Computed values

Ta6W5Mn (Immm) by DFT-r2SCAN -> Ta 5d projected DOS at the Fermi level (states/eV per Ta atom) 0.47, W 5d projected DOS at the Fermi level (states/eV per W atom) 0.54, Mn 3d projected DOS at the Fermi level (states/eV per Mn atom) 1.22
La4Mg3 (I4/mmm) by DFT-r2SCAN -> La 5d projected DOS at the Fermi level (states/eV per La atom) 1.18, La 4f projected DOS at the Fermi level (states/eV per La atom) 0.12